Crystal; Space group; Functional; Net magnetic moment [μB/atom]
Bi₂VO₅; Ama2, No. 40; r2SCAN+rVV10; 0.04